Calculated properties

Calculations on HfAl8C7 (R-3m, rhombohedral) with the study of doping limits (r2SCAN, against HSE06's band edges) yield a n-type doping limit below the conduction-band bottom of -1.27 eV and a p-type doping limit above the valence-band top of 0.15 eV.